{"formula": "Si", "case": "substitutional In complexed with a Cr interstitial defect, charge +1, spin 2, about Cs symmetry, nucleus: Si with 4 Si at 2.32 to 2.42 Å and 1 Cr at 2.52 Å, 2.52 Å from the atom with the most spin, mean of 2 alike", "xc": "PBEsol on HSE06 geometries", "remark": "the isotropic part lacks core polarization", "A_iso(²⁹Si) [MHz]": 4.91, "²⁹Si anisotropic hyperfine parameter b (with A∥ = a + 2b) [MHz]": 1.28}
{"formula": "3C-SiC", "sg": "F-43m", "case": "substitutional Mn impurity at the Si site, 3C polytype, charge 0, spin 3/2, about Cs symmetry, nucleus: Si with 4 C at 1.88 to 1.89 Å, 3.08 Å from the atom with the most spin, mean of 2 alike", "xc": "HSE06", "remark": "the isotropic part lacks core polarization", "A_iso(²⁹Si) [MHz]": -9.66, "²⁹Si anisotropic hyperfine parameter b (with A∥ = a + 2b) [MHz]": -0.75}